Calculated properties

compound; system; functional; remark; result
bare wurtzite ZnO(10-10); ordered monolayer of the amine C18H39N (R-NH2 → RNH2*, R = octadecyl), molecular coverage 2.98 nm⁻², 1 per periodic cell; r²SCAN+rVV10 on rev-vdW-DF2 geometries; "this kind of calculation missed its lab check; such changes were mostly too negative"; vacuum level shift ΔE_vac on coating, excluding band bending -2.03 eV
bare α-Al2O3(1-102) slab; ordered monolayer of the carboxylic acid C5H10O2 (R-COOH → RCOO* + H*, R = butyl, H* on a surface anion), molecular coverage 4.11 nm⁻², 1 per periodic cell; r²SCAN+rVV10 on rev-vdW-DF2 geometries; "this kind of calculation missed its lab check; such changes were mostly too negative"; vacuum level shift ΔE_vac on coating, excluding band bending -1.46 eV
clean nickel (111) surface; ordered monolayer of the alkyne C10H18 (R-C≡CH → RCC* + ½ H2, R = octyl), molecular coverage 4.81 nm⁻², 1 per periodic cell; rev-vdW-DF2; "this kind of calculation missed its lab check; such changes were mostly too negative"; ΔΦ -1.51 eV
clean tantalum (110) surface; ordered monolayer of the thiol C12H23F3S (R-SH → RS* + ½ H2, R = 12,12,12-trifluorododecyl), molecular coverage 4.35 nm⁻², 1 per periodic cell; rev-vdW-DF2; "this kind of calculation missed its lab check; such changes were mostly too negative"; ΔΦ -1.12 eV
bare monoclinic ZrO2(-111); ordered monolayer of the sulfonic acid C4H10O3S (R-SO3H → RSO3* + H*, R = butyl, H* on a surface anion), 4.51 molecules per nm², 2 per cell; optB88-vdW on rev-vdW-DF2 geometries; "this kind of calculation missed its lab check; such changes were mostly too negative"; vacuum level shift ΔE_vac on coating, excluding band bending -0.87 eV
bare (110) surface of RuAl; ordered monolayer of the alkyne C12H5F17 (R-C≡CH → RCC* + ½ H2, R = 1H,1H,2H,2H-perfluorodecyl), molecular coverage 2.66 nm⁻², 1 per periodic cell; BEEF-vdW on rev-vdW-DF2 geometries; "this kind of calculation missed its lab check; r2SCAN+rVV10's magnetism here may be an artefact; such changes were mostly too negative"; ΔΦ 0.72 eV
bare (10-10) surface of GaN; ordered monolayer of the phosphonic acid C6H2F5O3P (R-PO(OH)2 → RPO3H* + H*, R = pentafluorophenyl, H* on a surface anion), molecular coverage 4.06 nm⁻², 2 per periodic cell; r²SCAN+rVV10 on rev-vdW-DF2 geometries; "this kind of calculation missed its lab check; such changes were mostly too negative; protons moved, so the layer isn't quite the equation's product"; vacuum level shift ΔE_vac on coating, excluding band bending 1.77 eV
clean aluminum (111) surface; ordered monolayer of the alkyne C8H6 (R-C≡CH → RCC* + ½ H2, R = phenyl), molecular coverage 4.84 nm⁻², 2 per periodic cell; optB88-vdW on rev-vdW-DF2 geometries; "this kind of calculation missed its lab check; such changes were mostly too negative; noisy by about 0.05 eV; a thicker slab binds a little more weakly"; ΔΦ -1.00 eV